DFT results

crystal, space group, case, theory, result, lab value
ordered Hf0.25Ti1.75N, Amm2, "phosphorus-for-nitrogen substitution (P_N) (site 1 of 3), site fraction 1/8", r²SCAN, unit-cell parameter a 6.232 Å; b-axis lattice constant 7.076 Å; unit-cell edge length c 7.236 Å; average bond length at the dopant site (6 nearest neighbors) 2.299 Å; volume change per atom 4.876 %, -
ordered Ge1.5Si1.5N4, Pm, "gallium-for-germanium substitution (Ga_Ge) (site 2 of 3), site fraction 1/6", PBEsol, unit-cell parameter a 7.858 Å; b-axis lattice constant 2.996 Å; unit-cell edge length c 7.849 Å; average bond length at the dopant site (4 nearest neighbors) 1.867 Å; volume change per atom 0.885 %, -
tungsten, Im-3m, -, PBE, unit-cell parameter a 3.186 Å; density 18.88 g/cm^3; average nearest-neighbor distance ⟨dNN⟩ 2.759 Å; average distance from W to its 8 nearest neighbors 2.759 Å, "a = 3.165 Å (bcc, 298 K, average of several determinations, X-ray diffraction), density 19.35 g/cm³ (cubic, 293 K)"
Nb2CN, R-3m, -, PBEsol, unit-cell parameter a 3.128 Å; unit-cell edge length c 15.33 Å; density 8.124 g/cm^3; average nearest-neighbor distance ⟨dNN⟩ 2.187 Å; shortest interatomic contact 2.161 Å, -
LaNiBN, P4/nmm, "Cu substituting for Ni, 1 in 8", LDA, unit-cell parameter a 3.708 Å; unit-cell edge length c 7.236 Å; average bond length at the dopant site (4 nearest neighbors) 2.146 Å; volume change per atom 0.491 %, -
Al4S2SeTe, -, 2D sheet, r²SCAN, unit-cell parameter a 3.757 Å; b-axis lattice constant 6.458 Å; average nearest-neighbor distance ⟨dNN⟩ 2.378 Å; out-of-plane distance between the outermost atoms 5.116 Å; average distance from S to its 3 nearest neighbors 2.334 Å, -
pentavanadium trisilicide, P63/mcm, "molybdenum-for-vanadium substitution (Mo_V) (8-fold site), site fraction 1/20", PBE, unit-cell parameter a 7.129 Å; unit-cell edge length c 4.858 Å; average bond length at the dopant site (8 nearest neighbors) 2.518 Å; volume change per atom 0.852 %, -
ordered W0.5Mo0.5S2, C2/m, -, PBE+D3(BJ), unit-cell parameter a 24.80 Å; b-axis lattice constant 3.152 Å; unit-cell edge length c 5.459 Å; density 6.510 g/cm^3; average nearest-neighbor distance ⟨dNN⟩ 2.401 Å; angle between the a and c axes of the conventional cell 102.7 degrees, -